{"formula": "RuNi5", "sg": "Pmmn, #59", "case": "(010) slab, 3.7 Å film", "xc": "DFT (PBEsol)", "surface energy [J/m2]": 2.59}
{"formula": "Y2AuCuSi2", "sg": "P-6m2, #187", "case": "(11-20) slab, 6.3 Å film", "xc": "PET-MAD-S 1.6 (machine-learned potential)", "surface energy [J/m2]": 1.59}
{"formula": "NaBeP", "sg": "P-6m2, #187", "case": "(11-20) slab, 3.7 Å film", "xc": "HSE06 hybrid DFT", "surface energy [J/m2]": 0.86}
{"formula": "In2Au2Sn", "sg": "P2_1/m, #11", "case": "(010) slab, 4.7 Å film", "xc": "HISS+SOC", "remark": "doubtful: it includes the strain energy of another functional's geometry", "surface energy [J/m2]": 0.74}
{"formula": "CaMg4Pd2", "sg": "P4_2/mnm, #136", "case": "(001) slab, 11.0 Å film", "xc": "DFT (PBEsol)", "surface energy [J/m2]": 0.98}
{"formula": "CaGa3Al", "sg": "I4mm, #107", "case": "(100) slab, 10.8 Å film", "xc": "LDA+SOC", "remark": "doubtful: it includes the strain energy of another functional's geometry", "surface energy [J/m2]": 0.88}
{"formula": "BaPd2Ag4", "sg": "I4/mmm, #139", "case": "(100) slab, 10.5 Å film", "xc": "SevenNet-l3i5 (machine-learned potential)", "surface energy [J/m2]": 0.68}
{"formula": "Mo4GaGeC2", "sg": "P-6m2, #187", "case": "(11-20) slab, 6.2 Å film", "xc": "HSE06 hybrid DFT", "remark": "doubtful: it includes the strain energy of another functional's geometry", "surface energy [J/m2]": 2.33}
{"formula": "La3Rh2AgIn3", "sg": "P-62m, #189", "case": "(10-10) slab, 19.6 Å film", "xc": "SG4", "remark": "doubtful: it includes the strain energy of another functional's geometry", "surface energy [J/m2]": 1.14}
{"formula": "PtPd2Ni4", "sg": "R3m, #160", "case": "(11-20) slab, 6.6 Å film", "xc": "MACE-MPA-0 (machine-learned potential)", "surface energy [J/m2]": 1.87}
{"formula": "WPtCu", "sg": "P4/nmm, #129", "case": "(100) slab, 5.5 Å film", "xc": "r2SCAN meta-GGA", "surface energy [J/m2]": 2.38}
{"formula": "Hf2S3", "sg": "C2/m, #12", "case": "(010) slab, 10.6 Å film", "xc": "HSE03", "remark": "doubtful: it includes the strain energy of another functional's geometry", "surface energy [J/m2]": 0.71}
{"formula": "Ca3Pd2Au", "sg": "Cmmm, #65", "case": "(010) slab, 14.8 Å film", "xc": "r2SCAN+SOC", "surface energy [J/m2]": 0.78}
{"formula": "TiNiAl2", "sg": "Cmcm, #63", "case": "(001) slab, 15.6 Å film", "xc": "DFT (PBEsol)", "surface energy [J/m2]": 2.35}
{"formula": "NaTl2CrCl6", "sg": "P-3m1, #164", "case": "(11-20) slab, 13.8 Å film", "xc": "MACE-MPA-0 (machine-learned potential)", "surface energy [J/m2]": 0.07}
{"formula": "ScPd2Ga", "sg": "P63/mmc", "case": "(10-10) surface, 11.1 Å film", "xc": "HSE12s", "remark": "doubtful: it includes the strain energy of another functional's geometry", "surface energy [J/m2]": 1.67}